DFT results

A neutral Y vacancy (next to 3 S and 3 Se) in Y8PtSe3S4 (R-3m) (64-atom cell) was studied in r²SCAN, where its mean outward shift of the defect site's first shell of neighbours equals 0.005 Å and its largest shift of a host atom equals 0.077 Å.

Hg replacing Tl in Cs2TlAs (P2_1/m, #11) (doped with 25% mercury) was studied in r²SCAN, where its lattice constant a equals 8.264 Å, its lattice constant b equals 5.057 Å, its lattice constant c equals 8.529 Å, its mean distance from the doped site to its 3 nearest neighbours equals 2.933 Å and its change in volume per atom equals 0.056 %.